Calculations on S1 Te5 W3 (Cm) with rev-vdW-DF2 yield a volume of 24.5 Å³ per atom.
With HSE06@PBE, we obtain for a substitutional O impurity at the N site (O_N) (next to 1 Ge and 2 Si) in Ge1 N8 Si5 (I-4) (1 out of 16) a calculated widest gap near the Fermi level of 2.068 eV, a calculated gap between filled and empty levels of 1.179 eV, a net spin moment of the cell of 1 μB and a largest spin moment on one atom of 0.228 μB.